Computed values

amorphous SiO2 surface bearing 4.1 OH groups per nm², reaction O-H* + HfCl4 → O-HfCl3* + HCl at a full inhibitor layer of acetic acid (bound by AcOH + OH* → C2H3O2* + H2O; 3.4 per nm²), less one molecule per cell,, A = 1.45 nm², P = 10 Pa by transition-state theory on HSE06-D3(BJ)//r²SCAN+rVV10 (remark: not checked against measurements; one patch of a glass that a learned potential made; the slab has a lower form; with estimated vibrations) → log₁₀ of the net reaction rate per surface site (s⁻¹) at 150 °C, side reactions ignored 3.7, log₁₀ of the net reaction rate per surface site (s⁻¹) at 250 °C, side reactions ignored 3.7, log₁₀ of the net reaction rate per surface site (s⁻¹) at 350 °C, side reactions ignored 3.1